DFT results

## MgCdZn2Se4 [P-42m]
mBEEF results
V/N: 26 Å^3/atom

## KMg3ZnPAs2 [Pmm2]
DFT-PBEsol results
remark: doubtful
electron effective mass m*: 0.22 m₀

## KLi3TiS4 [P-43m]
PET-MAD-S 1.6+D3(BJ) (machine-learned potential) results
formation energy per atom: -1.6 eV/atom

## Pb2CdSTe2 [P-3m1]
PET-OMat-S (machine-learned potential) results
remark: without LO-TO splitting
highest optical phonon frequency at Γ: 173 cm-1

## Hf2Ti2O [P4/mmm]
hybrid DFT (HSE06) results
theoretical bandgap: 0.0 eV

## Ba2CrTeO6 [Fm-3m]
DFT (r2SCAN) results
remark: without LO-TO splitting
highest optical phonon frequency at Γ: 537 cm-1

## Ca2Ni3As [R-3m]
hybrid DFT (HSE06) results
V/N: 16 Å^3/atom

## MgYPdSi2 [F222]
hybrid DFT (HSE06) results
density of electronic states g(E) within roughly 0.4 eV on either side of the Fermi level: 0.193 states/eV per atom
largest normal-mode wavenumber at the simulation cell's Brillouin-zone center: 487.1 cm-1